Computed values

Formula; Symmetry; Method; Result
monoclinic O7 P2 Pd1; P21/c, no. 14; r2SCAN meta-GGA; "mean on site force constant (Pd) 621 N/m; mean on site force constant (P) 920 N/m; mean on site force constant (O) 367 N/m"
AuBe5-type ZrNi5; F-43m; r2SCAN meta-GGA; "mean on site force constant (Zr) 151 N/m; mean on site force constant (Ni) 159 N/m"